Relaxed structures from a DFT study of the reaction O-W(NtBu)2(NMe2)* + NH3 → O-W(NtBu)2(NH2)* + HNMe2 (co-reactant's ligand exchange; following O-H* + W(NtBu)2(NMe2)2 → O-W(NtBu)2(NMe2)* + HNMe2; the grafted W is bonded to one O of the surface) on α-cristobalite SiO2(101) with 4.9 single silanols per nm²

They can include metastable forms, forms that only their symmetry keeps from distorting, and reference structures, such as a clean host or a free molecule. Many lattices were held, and may come from another functional. Learned potentials proposed many of the starting structures, and made any amorphous part.

A slab (10 C, 42 H, 4 N, 64 O, 32 Si and 1 W atoms), relaxed in r2SCAN+rVV10 with the first 40 atoms held:
153
Lattice="12.8567 0 0 -2.0524 12.6918 0 0 0 27.5" pbc="T T F"
H 7.08 2.814 6
H 3.353 5.987 6
H -0.375 9.16 6
H 8.755 12.333 6
H 1.73 0.184 6.474
H 10.859 3.357 6.474
H 7.132 6.53 6.474
H 3.405 9.703 6.474
O 5.86 1.102 7.332
O 2.133 4.275 7.332
O 11.262 7.448 7.332
O 7.535 10.621 7.332
Si 6.589 2.542 7.355
Si 2.862 5.715 7.355
Si -0.866 8.888 7.355
Si 8.264 12.061 7.355
Si 2.254 0.295 7.843
O 9.267 0.518 7.773
Si 11.383 3.467 7.843
O 5.539 3.691 7.773
Si 7.656 6.64 7.843
O 1.812 6.864 7.773
Si 3.929 9.813 7.843
O 10.941 10.037 7.773
O 0 2.816 7.898
O 9.129 5.989 7.898
O 5.402 9.162 7.898
O 1.675 12.335 7.898
Si 5.232 0.017 8.345
O 2.383 1.84 8.29
Si 1.505 3.19 8.345
O 11.512 5.013 8.29
Si 10.634 6.363 8.345
O 7.785 8.186 8.29
Si 6.907 9.536 8.345
O 4.058 11.358 8.29
O 7.806 2.577 8.414
O 4.078 5.75 8.414
O 0.351 8.923 8.414
O 9.481 12.096 8.414
Si 1.648 8.062 8.849
Si 10.781 11.24 8.843
Si 9.107 1.72 8.853
O 10.409 2.676 8.866
Si 5.376 4.893 8.858
O 6.683 5.845 8.867
O 2.952 9.018 8.869
O -0.773 12.195 8.868
O 5.232 0.631 9.848
O 1.545 3.877 9.798
O 10.634 7.001 9.83
O 6.979 10.161 9.823
O 1.419 7.456 10.33
O 10.584 10.659 10.338
O 8.923 1.143 10.35
O 5.172 4.341 10.367
O 0.079 2.188 11.144
Si 0.859 3.609 11.222
O 5.466 8.548 11.248
Si 4.613 0.391 11.322
O 9.186 5.39 11.312
Si 9.992 6.795 11.296
Si 6.29 9.947 11.26
O 1.757 11.675 11.315
O 5.306 11.197 11.516
O -0.181 4.788 11.578
O 3.6 1.596 11.7
O 9.013 8.028 11.652
Si 9.392 1.369 11.885
Si 5.65 4.548 11.905
Si 1.935 7.644 11.852
Si 11.084 10.905 11.852
O 3.414 7.031 12.028
O 10.88 0.774 12.128
O 7.118 3.918 12.127
O -0.323 10.253 12.118
O 9.507 2.94 12.241
O 2.051 9.206 12.227
O -1.633 12.488 12.186
Si 12.425 1.171 12.298
O 2.015 3.611 12.346
O 5.777 6.11 12.306
O 5.777 0.382 12.447
Si 8.657 4.307 12.403
O 11.183 6.803 12.394
Si 4.931 7.486 12.358
O 7.427 9.947 12.409
Si 1.238 10.585 12.395
Si -0.382 5.899 12.742
O 8.361 0.583 12.846
Si 3.328 2.768 12.788
O 0.914 6.864 12.839
Si 8.787 9.159 12.799
Si 5.073 12.219 12.758
O 4.604 3.759 12.866
O 10.028 10.203 12.854
O -0.165 1.889 13.749
O 5.132 8.135 13.834
O 8.814 4.915 13.901
H 5.042 9.097 13.927
O 1.487 11.155 13.873
H 0.769 2.063 13.963
O 4.961 11.317 14.079
H -0.601 12.665 14.138
O 2.836 2.171 14.214
H -0.508 4.213 14.199
H 9.713 5.103 14.199
O -0.714 5.156 14.154
O 8.696 8.527 14.286
H 7.989 7.894 14.446
H 3.288 1.541 14.833
H 4.265 11.325 14.81
H -1.204 11.347 14.859
N -0.674 12.198 15.037
H -0.948 8.742 15.423
H 0.778 0.087 15.615
H 5.733 0.914 15.671
W 1.551 11.408 15.782
H 3.986 8.323 15.957
H 5.882 9.994 15.977
N 3.258 10.93 16.123
H 0.395 7.85 16.163
N 3.751 0.634 16.359
H 4.965 2.356 16.36
C -0.556 8.348 16.367
C 5.071 1.267 16.462
H 11.591 7.605 16.741
H 10.686 10.509 16.699
C 3.691 8.677 16.947
N 0.564 10.438 16.852
C 5.525 10.386 16.931
H 5.765 11.453 16.967
H 2.665 2.301 17.078
H 2.619 8.516 17.066
C 4.02 10.164 17.113
H 1.871 0.727 17.32
C 2.831 1.242 17.318
H 5.543 1.056 17.43
C -0.372 9.477 17.388
C 11.143 10.181 17.635
H 4.224 8.085 17.697
H 6.071 9.882 17.733
H 10.445 9.491 18.116
H 3.241 1.186 18.336
H -1.576 11.047 18.289
C 3.618 10.636 18.516
H 1.104 8.406 18.58
H 3.862 11.695 18.646
C 0.149 8.918 18.716
H 2.545 10.505 18.669
H -0.569 8.202 19.127
H 4.156 10.065 19.278
H 0.289 9.722 19.443

A slab (10 C, 42 H, 4 N, 64 O, 32 Si and 1 W atoms), relaxed in r2SCAN+rVV10 with the first 40 atoms held:
153
Lattice="12.8567 0 0 -2.0524 12.6918 0 0 0 27.5" pbc="T T F"
H 7.08 2.814 6
H 3.353 5.987 6
H -0.375 9.16 6
H 8.755 12.333 6
H 1.73 0.184 6.474
H 10.859 3.357 6.474
H 7.132 6.53 6.474
H 3.405 9.703 6.474
O 5.86 1.102 7.332
O 2.133 4.275 7.332
O 11.262 7.448 7.332
O 7.535 10.621 7.332
Si 6.589 2.542 7.355
Si 2.862 5.715 7.355
Si -0.866 8.888 7.355
Si 8.264 12.061 7.355
Si 2.254 0.295 7.843
O 9.267 0.518 7.773
Si 11.383 3.467 7.843
O 5.539 3.691 7.773
Si 7.656 6.64 7.843
O 1.812 6.864 7.773
Si 3.929 9.813 7.843
O 10.941 10.037 7.773
O 0 2.816 7.898
O 9.129 5.989 7.898
O 5.402 9.162 7.898
O 1.675 12.335 7.898
Si 5.232 0.017 8.345
O 2.383 1.84 8.29
Si 1.505 3.19 8.345
O 11.512 5.013 8.29
Si 10.634 6.363 8.345
O 7.785 8.186 8.29
Si 6.907 9.536 8.345
O 4.058 11.358 8.29
O 7.806 2.577 8.414
O 4.078 5.75 8.414
O 0.351 8.923 8.414
O 9.481 12.096 8.414
Si 9.108 1.724 8.844
Si 1.649 8.059 8.849
Si 10.778 11.241 8.847
O 10.41 2.678 8.864
Si 5.376 4.889 8.856
O 6.679 5.848 8.863
O 2.949 9.02 8.868
O -0.771 12.188 8.869
O 5.223 0.621 9.85
O 1.563 3.859 9.807
O 10.68 7.017 9.816
O 6.914 10.165 9.835
O 8.927 1.155 10.34
O 5.193 4.29 10.343
O 1.44 7.43 10.323
O 10.548 10.682 10.348
O 0.182 2.107 11.152
Si 0.922 3.557 11.248
O 9.19 5.353 11.19
Si 10.005 6.751 11.249
Si 4.601 0.418 11.331
O 5.455 8.535 11.278
Si 6.264 9.939 11.297
O 1.75 11.688 11.34
O -0.169 4.71 11.586
O 9.005 7.966 11.597
O 3.605 1.625 11.703
O 5.29 11.166 11.668
Si 9.43 1.396 11.858
Si 5.668 4.51 11.878
Si 1.935 7.614 11.852
Si 11.054 10.855 11.87
O 10.906 0.776 12.08
O 7.151 3.9 12.114
O 3.411 7.011 12.079
O -0.34 10.203 12.055
O 9.567 2.964 12.227
O 5.824 6.09 12.197
O 2.039 9.184 12.202
Si 12.451 1.142 12.313
Si 8.688 4.314 12.335
Si 1.211 10.552 12.349
O -1.668 12.413 12.312
O 5.78 0.401 12.441
O 2.043 3.594 12.394
O 11.164 6.728 12.378
Si 4.943 7.432 12.357
O 7.444 9.915 12.409
Si -0.383 5.84 12.725
O 8.392 0.646 12.822
O 0.893 6.833 12.819
Si 8.767 9.064 12.762
Si 5.092 12.303 12.817
Si 3.363 2.74 12.894
O 4.633 3.773 12.861
O 10.027 10.083 12.859
O -0.201 1.922 13.743
O 8.915 5.026 13.794
H 0.725 2.146 13.944
O 5.081 8.027 13.863
O 1.405 11.073 13.866
H 9.832 5.005 14.109
O -0.733 5.118 14.148
H -0.504 4.18 14.204
H 8.668 7.364 14.204
H 5.972 8.255 14.159
O 8.5 8.316 14.185
O 3.047 2.119 14.308
O 5.057 11.713 14.306
H -0.924 12.15 14.389
H 2.011 0.836 14.641
H 4.282 11.347 14.788
H -0.915 8.769 15.123
N -0.397 12.659 15.092
H 5.879 0.861 15.57
H 3.577 1.335 15.598
W 1.484 11.406 15.719
H 0.99 0.221 15.815
H 3.7 8.234 15.808
H 5.684 9.838 15.899
H 0.336 7.889 16.023
C -0.636 8.38 16.108
H 10.605 10.566 16.202
N 3.124 10.816 16.151
N 3.944 0.741 16.417
H 11.48 7.631 16.401
C 5.375 1.123 16.499
H 5.443 2.205 16.651
N 0.381 10.491 16.711
C 3.469 8.519 16.836
C 5.376 10.144 16.899
H 2.399 8.386 17.009
H 5.673 11.188 17.03
C -0.594 9.515 17.138
C 3.866 9.978 17.087
C 10.897 10.212 17.194
H 5.856 0.594 17.322
H 4.018 7.857 17.513
H 10.132 9.511 17.538
H 2.174 0.935 17.563
C 3.236 1.162 17.643
H 5.911 9.534 17.633
H 3.362 2.239 17.791
H 10.926 11.061 17.884
H 3.647 0.628 18.503
H 0.738 8.464 18.499
C -0.225 8.978 18.523
C 3.487 10.383 18.518
H 2.407 10.306 18.664
H 3.798 11.412 18.722
H -0.985 8.268 18.863
H 3.987 9.731 19.24
H -0.165 9.794 19.248

A slab (10 C, 42 H, 4 N, 64 O, 32 Si and 1 W atoms), relaxed in r2SCAN+rVV10 with the first 40 atoms held:
153
Lattice="12.8567 0 0 -2.0524 12.6918 0 0 0 27.5" pbc="T T F"
H 7.08 2.814 6
H 3.353 5.987 6
H -0.375 9.16 6
H 8.755 12.333 6
H 1.73 0.184 6.474
H 10.859 3.357 6.474
H 7.132 6.53 6.474
H 3.405 9.703 6.474
O 5.86 1.102 7.332
O 2.133 4.275 7.332
O 11.262 7.448 7.332
O 7.535 10.621 7.332
Si 6.589 2.542 7.355
Si 2.862 5.715 7.355
Si -0.866 8.888 7.355
Si 8.264 12.061 7.355
Si 2.254 0.295 7.843
O 9.267 0.518 7.773
Si 11.383 3.467 7.843
O 5.539 3.691 7.773
Si 7.656 6.64 7.843
O 1.812 6.864 7.773
Si 3.929 9.813 7.843
O 10.941 10.037 7.773
O 0 2.816 7.898
O 9.129 5.989 7.898
O 5.402 9.162 7.898
O 1.675 12.335 7.898
Si 5.232 0.017 8.345
O 2.383 1.84 8.29
Si 1.505 3.19 8.345
O 11.512 5.013 8.29
Si 10.634 6.363 8.345
O 7.785 8.186 8.29
Si 6.907 9.536 8.345
O 4.058 11.358 8.29
O 7.806 2.577 8.414
O 4.078 5.75 8.414
O 0.351 8.923 8.414
O 9.481 12.096 8.414
Si 9.108 1.724 8.845
Si 1.649 8.059 8.849
Si 10.778 11.241 8.846
O 10.41 2.678 8.864
Si 5.377 4.889 8.856
O 6.679 5.848 8.863
O 2.949 9.02 8.869
O -0.771 12.187 8.869
O 5.226 0.621 9.85
O 1.563 3.859 9.807
O 10.679 7.016 9.817
O 6.914 10.163 9.836
O 8.928 1.157 10.342
O 5.193 4.291 10.344
O 1.439 7.43 10.324
O 10.545 10.682 10.347
O 0.184 2.105 11.153
Si 0.923 3.555 11.248
O 9.193 5.349 11.191
Si 4.603 0.415 11.331
Si 10.006 6.748 11.25
O 5.458 8.531 11.281
Si 6.266 9.936 11.299
O 1.754 11.685 11.337
O -0.168 4.707 11.589
O 9.005 7.961 11.6
O 3.606 1.621 11.704
O 5.291 11.162 11.672
Si 9.431 1.394 11.861
Si 5.669 4.508 11.88
Si 1.936 7.612 11.852
Si 11.055 10.853 11.868
O -0.338 10.201 12.048
O 10.908 0.775 12.081
O 7.152 3.898 12.115
O 3.412 7.008 12.077
O 9.567 2.962 12.234
O 5.825 6.087 12.201
O 2.041 9.182 12.203
Si 12.453 1.14 12.313
Si 8.688 4.312 12.337
Si 1.212 10.55 12.346
O -1.667 12.41 12.313
O 5.781 0.398 12.442
O 2.046 3.592 12.394
O 11.165 6.726 12.38
Si 4.944 7.43 12.359
O 7.447 9.913 12.41
Si -0.381 5.839 12.726
O 8.394 0.641 12.824
O 0.894 6.832 12.82
Si 8.769 9.061 12.763
Si 5.093 12.3 12.82
Si 3.364 2.736 12.895
O 4.634 3.768 12.862
O 10.03 10.08 12.858
O -0.198 1.919 13.744
O 8.914 5.028 13.795
H 0.728 2.141 13.945
O 5.079 8.026 13.864
O 1.401 11.072 13.863
H 9.831 5.007 14.11
H -0.502 4.179 14.203
O -0.73 5.117 14.151
H 8.666 7.361 14.204
H 5.969 8.252 14.161
O 8.505 8.315 14.188
O 3.047 2.115 14.309
O 5.056 11.712 14.31
H -0.93 12.15 14.389
H 2.014 0.831 14.637
H 4.281 11.34 14.785
H -0.897 8.738 15.105
N -0.399 12.657 15.091
H 5.871 0.849 15.56
H 3.571 1.328 15.606
W 1.476 11.397 15.716
H 0.99 0.226 15.813
H 3.69 8.218 15.81
H 5.672 9.821 15.903
H 0.349 7.873 16.025
C -0.627 8.357 16.096
H 10.6 10.534 16.151
N 3.114 10.803 16.151
N 3.941 0.731 16.42
H 11.49 7.605 16.385
C 5.373 1.113 16.492
H 5.442 2.195 16.642
N 0.367 10.48 16.699
C 3.455 8.506 16.837
C 5.364 10.129 16.902
H 2.384 8.374 17.005
H 5.662 11.173 17.031
C -0.606 9.499 17.12
C 3.853 9.964 17.088
C 10.879 10.186 17.149
H 5.86 0.584 17.312
H 4 7.843 17.517
H 10.114 9.481 17.483
H 2.18 0.917 17.58
H 5.898 9.519 17.637
C 3.243 1.143 17.654
H 3.372 2.218 17.811
H 10.888 11.038 17.836
H 3.66 0.601 18.506
H 0.714 8.467 18.505
C -0.253 8.973 18.513
C 3.472 10.37 18.518
H 2.392 10.288 18.662
H 3.777 11.401 18.721
H -1.013 8.261 18.846
H 3.974 9.721 19.241
H -0.209 9.795 19.233

A slab (10 C, 42 H, 4 N, 64 O, 32 Si and 1 W atoms), relaxed in r2SCAN+rVV10 with the first 40 atoms held:
153
Lattice="12.8567 0 0 -2.0524 12.6918 0 0 0 27.5" pbc="T T F"
H 7.08 2.814 6
H 3.353 5.987 6
H -0.375 9.16 6
H 8.755 12.333 6
H 1.73 0.184 6.474
H 10.859 3.357 6.474
H 7.132 6.53 6.474
H 3.405 9.703 6.474
O 5.86 1.102 7.332
O 2.133 4.275 7.332
O 11.262 7.448 7.332
O 7.535 10.621 7.332
Si 6.589 2.542 7.355
Si 2.862 5.715 7.355
Si -0.866 8.888 7.355
Si 8.264 12.061 7.355
Si 2.254 0.295 7.843
O 9.267 0.518 7.773
Si 11.383 3.467 7.843
O 5.539 3.691 7.773
Si 7.656 6.64 7.843
O 1.812 6.864 7.773
Si 3.929 9.813 7.843
O 10.941 10.037 7.773
O 0 2.816 7.898
O 9.129 5.989 7.898
O 5.402 9.162 7.898
O 1.675 12.335 7.898
Si 5.232 0.017 8.345
O 2.383 1.84 8.29
Si 1.505 3.19 8.345
O 11.512 5.013 8.29
Si 10.634 6.363 8.345
O 7.785 8.186 8.29
Si 6.907 9.536 8.345
O 4.058 11.358 8.29
O 7.806 2.577 8.414
O 4.078 5.75 8.414
O 0.351 8.923 8.414
O 9.481 12.096 8.414
Si 9.104 1.722 8.846
Si 5.381 4.892 8.846
Si 10.776 11.239 8.848
O 10.411 2.672 8.866
O 6.68 5.852 8.864
Si 1.65 8.062 8.854
O 2.951 9.02 8.868
O -0.771 12.187 8.87
O 5.227 0.624 9.846
O 1.572 3.814 9.831
O 10.695 7.012 9.818
O 6.91 10.177 9.832
O 8.882 1.156 10.339
O 5.214 4.285 10.329
O 1.456 7.462 10.344
O 10.529 10.675 10.344
O 0.182 2.07 11.199
O 9.27 5.288 11.18
Si 4.62 0.385 11.326
Si 0.938 3.506 11.278
Si 10.041 6.709 11.253
O 5.47 8.526 11.256
Si 6.277 9.93 11.298
O 1.788 11.651 11.331
O -0.131 4.677 11.611
O 9.004 7.891 11.609
O 3.61 1.585 11.71
O 5.293 11.133 11.716
Si 9.429 1.343 11.849
Si 5.726 4.523 11.846
Si 1.957 7.625 11.877
Si 11.061 10.812 11.861
O 10.901 0.694 11.976
O -0.326 10.164 11.982
O 7.196 3.895 12.089
O 3.437 7.018 12.085
O 5.868 6.097 12.17
Si 12.424 1.075 12.321
O 9.592 2.902 12.255
Si 8.74 4.27 12.332
Si 4.975 7.431 12.347
O 2.045 9.183 12.287
O -1.667 12.361 12.333
O 5.804 0.409 12.421
O 2.068 3.533 12.43
O 11.202 6.702 12.382
O 7.471 9.884 12.395
Si 1.199 10.554 12.365
Si -0.346 5.815 12.74
O 8.418 0.589 12.843
Si 3.441 2.75 12.841
O 4.678 3.792 12.819
O 0.929 6.806 12.83
Si 8.777 9.011 12.755
O 10.053 10.008 12.846
Si 5.086 12.288 12.845
O 12.549 1.817 13.771
O 8.958 4.998 13.784
O 1.288 11.158 13.85
O 5.137 8.02 13.851
H 9.87 4.963 14.113
H 6.033 8.225 14.147
H -0.429 4.156 14.216
O -0.694 5.085 14.161
H 8.654 7.317 14.193
O 8.489 8.27 14.179
H 0.463 1.523 14.3
O 3.36 2.18 14.34
O 4.969 11.723 14.344
H -0.738 12.475 14.289
H 2.65 1.491 14.577
H -1.056 8.655 14.597
H 4.135 11.459 14.775
N 1.735 0.252 15.09
H 3.439 8.347 15.515
H 0.109 7.745 15.581
C -0.879 8.209 15.58
H 10.326 10.397 15.641
H 11.229 7.428 15.743
W 1.158 11.392 15.736
H 0.995 0.267 15.794
H 5.397 9.925 15.931
H 5.034 1.243 16.22
N 2.798 10.833 16.238
N -0.003 10.296 16.412
C 3.184 8.462 16.569
C 10.491 9.942 16.621
H 2.769 1.08 16.748
H 2.115 8.277 16.699
C -0.987 9.274 16.676
H 9.705 9.2 16.781
C 5.045 10.1 16.948
H 3.744 7.714 17.14
C 3.534 9.874 17.053
N 3.371 0.389 17.196
C 4.725 0.996 17.236
H 5.306 11.128 17.215
H 10.404 10.715 17.391
H 5.574 9.419 17.623
H 5.424 0.28 17.661
H 4.697 1.913 17.835
H 0.234 8.173 18.096
C -0.743 8.66 18.055
H 11.346 7.911 18.271
C 3.109 10.019 18.52
H -0.246 12.496 18.478
C 2.841 0.138 18.553
H 2.028 9.889 18.618
H -0.783 9.428 18.833
H 3.392 11.001 18.914
H 1.378 12.048 19.027
H 3.606 9.26 19.131
H 2.897 1.05 19.156

A slab (10 C, 42 H, 4 N, 64 O, 32 Si and 1 W atoms), relaxed in r2SCAN+rVV10 with the first 40 atoms held:
153
Lattice="12.8567 0 0 -2.0524 12.6918 0 0 0 27.5" pbc="T T F"
H 7.08 2.814 6
H 3.353 5.987 6
H -0.375 9.16 6
H 8.755 12.333 6
H 1.73 0.184 6.474
H 10.859 3.357 6.474
H 7.132 6.53 6.474
H 3.405 9.703 6.474
O 5.86 1.102 7.332
O 2.133 4.275 7.332
O 11.262 7.448 7.332
O 7.535 10.621 7.332
Si 6.589 2.542 7.355
Si 2.862 5.715 7.355
Si -0.866 8.888 7.355
Si 8.264 12.061 7.355
Si 2.254 0.295 7.843
O 9.267 0.518 7.773
Si 11.383 3.467 7.843
O 5.539 3.691 7.773
Si 7.656 6.64 7.843
O 1.812 6.864 7.773
Si 3.929 9.813 7.843
O 10.941 10.037 7.773
O 0 2.816 7.898
O 9.129 5.989 7.898
O 5.402 9.162 7.898
O 1.675 12.335 7.898
Si 5.232 0.017 8.345
O 2.383 1.84 8.29
Si 1.505 3.19 8.345
O 11.512 5.013 8.29
Si 10.634 6.363 8.345
O 7.785 8.186 8.29
Si 6.907 9.536 8.345
O 4.058 11.358 8.29
O 7.806 2.577 8.414
O 4.078 5.75 8.414
O 0.351 8.923 8.414
O 9.481 12.096 8.414
Si 9.101 1.72 8.846
O 10.41 2.669 8.868
Si 5.381 4.893 8.851
O 6.682 5.851 8.865
Si 1.65 8.064 8.855
O 2.954 9.018 8.867
Si 10.776 11.24 8.855
O -0.772 12.189 8.867
O 5.25 0.657 9.832
O 1.538 3.803 9.834
O 10.678 7.001 9.824
O 6.947 10.169 9.826
O 8.845 1.153 10.334
O 5.215 4.315 10.351
O 1.462 7.481 10.354
O 10.542 10.694 10.359
O 9.288 5.256 11.207
O 5.52 8.456 11.213
O 1.793 11.632 11.194
Si 4.627 0.361 11.294
O 0.145 2.113 11.303
Si 0.912 3.542 11.295
Si 10.033 6.695 11.264
Si 6.294 9.88 11.267
O -0.124 4.737 11.627
O 8.979 7.867 11.62
O 5.259 11.061 11.625
O 3.611 1.546 11.714
Si 9.405 1.297 11.842
O 10.875 0.643 11.92
Si 5.722 4.505 11.878
Si 1.948 7.664 11.889
Si 11.056 10.835 11.888
O -0.32 10.207 12.008
O 7.2 3.897 12.111
O 3.43 7.06 12.112
O 9.57 2.848 12.286
O 5.824 6.067 12.283
O 2.048 9.225 12.293
Si 1.214 10.61 12.313
O 5.802 0.34 12.404
Si 12.371 1.063 12.37
O 2.094 3.585 12.395
Si 8.752 4.241 12.36
O 11.185 6.715 12.395
Si 4.976 7.438 12.356
O 7.46 9.879 12.388
O -1.699 12.373 12.384
O 8.39 0.518 12.827
Si 3.406 2.724 12.81
O 4.692 3.714 12.833
Si -0.353 5.854 12.786
Si 8.769 9.004 12.754
O 10.049 9.99 12.84
Si 5.081 12.19 12.777
O 0.928 6.853 12.851
O 1.385 11.345 13.727
O 8.982 4.95 13.816
O 5.155 8.147 13.819
O 12.417 1.702 13.865
H 12.153 2.626 13.959
H 9.896 4.936 14.14
H 6.066 8.204 14.144
O -0.684 5.139 14.194
O 8.434 8.29 14.183
O 4.95 11.496 14.238
O 3.087 2.193 14.297
H 8.712 7.369 14.273
H 4.685 10.569 14.254
H 3.635 1.538 14.805
H 0.105 4.811 14.774
H 6.828 1.238 15.138
H 5.683 2.595 15.098
H 1.796 3.453 15.231
H 2.947 7.856 15.263
H 2.087 5.036 15.508
N 1.38 4.312 15.598
W 1.471 11.588 15.617
C 6.265 1.942 15.753
H 10.734 10.815 15.757
N 4.372 0.419 16.006
H 1.346 7.638 16.005
H -0.729 9.756 16.023
H 0.208 0.58 16.055
C 2.412 7.768 16.212
H 6.981 2.562 16.301
N -0.339 11.817 16.253
H 4.692 9.296 16.399
N 2.148 10.161 16.378
C -1.225 10.665 16.37
H 1.775 1.187 16.622
H 1.215 4.181 16.591
C 1.073 0.356 16.69
C 5.365 1.187 16.737
H 2.784 6.882 16.739
H 3.988 2.846 16.995
H 4.693 12.236 16.968
C 2.652 9.012 17.078
C 4.152 9.174 17.341
H -1.539 10.517 17.413
C 6.214 0.257 17.602
C 4.603 2.187 17.616
H 0.729 0.258 17.73
H 4.546 8.289 17.851
H 4.341 10.049 17.965
H 6.946 0.833 18.177
H 5.305 2.804 18.184
H 0.824 8.765 18.222
H 3.952 1.659 18.318
H 3.527 12.392 18.298
C 1.895 8.883 18.405
H 2.253 8.016 18.967
H 2.044 9.78 19.012

A slab (10 C, 42 H, 4 N, 64 O, 32 Si and 1 W atoms), relaxed in r2SCAN+rVV10 with the first 40 atoms held:
153
Lattice="12.8567 0 0 -2.0524 12.6918 0 0 0 27.5" pbc="T T F"
H 7.08 2.814 6
H 3.353 5.987 6
H -0.375 9.16 6
H 8.755 12.333 6
H 1.73 0.184 6.474
H 10.859 3.357 6.474
H 7.132 6.53 6.474
H 3.405 9.703 6.474
O 5.86 1.102 7.332
O 2.133 4.275 7.332
O 11.262 7.448 7.332
O 7.535 10.621 7.332
Si 6.589 2.542 7.355
Si 2.862 5.715 7.355
Si -0.866 8.888 7.355
Si 8.264 12.061 7.355
Si 2.254 0.295 7.843
O 9.267 0.518 7.773
Si 11.383 3.467 7.843
O 5.539 3.691 7.773
Si 7.656 6.64 7.843
O 1.812 6.864 7.773
Si 3.929 9.813 7.843
O 10.941 10.037 7.773
O 0 2.816 7.898
O 9.129 5.989 7.898
O 5.402 9.162 7.898
O 1.675 12.335 7.898
Si 5.232 0.017 8.345
O 2.383 1.84 8.29
Si 1.505 3.19 8.345
O 11.512 5.013 8.29
Si 10.634 6.363 8.345
O 7.785 8.186 8.29
Si 6.907 9.536 8.345
O 4.058 11.358 8.29
O 7.806 2.577 8.414
O 4.078 5.75 8.414
O 0.351 8.923 8.414
O 9.481 12.096 8.414
Si 1.648 8.065 8.85
Si 10.777 11.24 8.841
Si 9.107 1.717 8.856
O 10.407 2.676 8.864
Si 5.377 4.892 8.857
O 6.681 5.846 8.866
O 2.955 9.016 8.868
O -0.773 12.189 8.868
O 5.262 0.667 9.823
O 1.545 3.838 9.819
O 10.649 6.992 9.833
O 6.95 10.163 9.83
O 1.425 7.492 10.345
O 10.536 10.655 10.326
O 8.942 1.129 10.354
O 5.176 4.333 10.361
O 0.12 2.137 11.213
O 1.841 11.627 11.203
Si 4.632 0.376 11.28
Si 0.9 3.556 11.264
O 9.253 5.315 11.29
Si 10.023 6.739 11.297
O 5.543 8.477 11.265
Si 6.331 9.895 11.29
O -0.124 4.754 11.622
O 3.59 1.548 11.663
O 9.01 7.938 11.672
O 5.303 11.084 11.651
Si -1.739 10.848 11.817
Si 9.439 1.325 11.887
Si 5.675 4.496 11.896
Si 1.96 7.667 11.86
O -0.273 10.185 11.928
O 3.433 7.033 12.008
O 10.921 0.722 12.123
O 7.153 3.879 12.079
O -1.595 12.405 12.219
O 9.539 2.889 12.271
O 5.783 6.049 12.338
O 2.084 9.217 12.299
Si 1.245 10.606 12.313
O 5.813 0.398 12.385
Si 12.473 1.089 12.351
O 2.061 3.565 12.383
Si 8.688 4.257 12.39
O 11.214 6.763 12.395
Si 4.959 7.434 12.366
O 7.504 9.918 12.403
O 8.407 0.524 12.842
Si 3.365 2.692 12.793
O 4.65 3.679 12.847
Si -0.34 5.883 12.76
Si 8.839 9.091 12.802
O 10.128 10.076 12.842
Si 5.073 12.228 12.773
O 0.935 6.885 12.85
O 1.348 11.31 13.742
O -0.131 1.758 13.819
O 8.809 4.893 13.879
O 5.145 8.072 13.851
H 4.949 9.011 13.977
H 0.796 1.763 14.11
O 2.97 2.059 14.227
H 9.699 5.066 14.21
O -0.659 5.189 14.198
O 4.827 11.467 14.193
H -0.357 4.281 14.321
O 8.734 8.488 14.3
H 0.273 8.758 14.409
H 7.99 7.903 14.48
H -1.079 9.665 14.491
H 3.515 1.369 14.704
H 4.075 11.785 14.72
N -0.232 9.417 15.001
H 6.739 1.288 15.112
H 5.468 2.525 15.097
H 2.908 7.852 15.257
C 6.081 1.892 15.742
W 1.324 11.345 15.686
H -0.538 8.881 15.807
N 4.304 0.197 15.862
H 1.79 1.155 16.225
H 4.743 9.515 16.152
H 6.717 2.544 16.347
H 1.515 7.479 16.296
C 2.584 7.709 16.29
H 0.177 0.445 16.424
N 2.167 10.069 16.535
C 5.216 1.012 16.653
H 3.121 6.848 16.697
N -0.274 11.799 16.726
C 1.207 0.443 16.807
H 4.708 12.196 16.9
H 3.717 2.561 16.95
C 2.876 8.963 17.124
C 4.383 9.24 17.145
H 10.843 10.651 17.115
C 6.118 0.135 17.521
H 4.921 8.346 17.471
C -1.026 10.868 17.549
C 4.359 1.913 17.553
H -0.482 9.934 17.68
H 4.615 10.056 17.83
H 1.178 0.792 17.85
H 6.761 0.757 18.15
H 3.728 1.305 18.207
H 5.003 2.543 18.174
H 3.464 12.178 18.163
H -1.193 11.298 18.547
H 1.308 8.522 18.566
C 2.373 8.769 18.559
H 2.918 7.952 19.041
H 2.521 9.681 19.142
